DFT results

Q: What does DFT-r2SCAN give for an O atom (bonded to 1 In and 2 Ga; 3.96 Å from the defect) at interstitial H (charge -1; as a hydroxyl; nearest metals Ga at 2.3 Å, Ga at 2.4 Å, Ga at 3.0 Å, Ga at 3.0 Å and Ga at 3.1 Å) in amorphous InGaZnO4 of low density (5.53 g/cm³) (remark: not checked against measurements; a learned potential made the glass; metals trap two of the electrons, and in HSE06 such forms are almost never as stable as charge +1; includes a lasting rearrangement of the glass; without the cell's charged background, about 0.2 eV higher per unit of positive charge; with the core hole its sign may differ)?
A: The initial-state O 1s core-level shift (CLS) from the mean O binding energy in the defect-free film is 0.23 eV and the initial-state contribution to the O 1s binding energy shift, referenced to the same atom with no defect present is 0.16 eV.